1. Tb$_{2}$FeSi$_{2}$ (C2/m), compare: elements: RPBE (remark: 4f moments left out) highest RPBE on-site magnetic moment 1.61 μ_B